{"compound": "silicon (111) surface strained by +3% with chlorine, fluorine and hydrogen each occupying a third of the sites", "method": "LDA", "remark": "counted from the hydrogen-terminated face", "surface stress change Δτ [N/m]": -0.0269}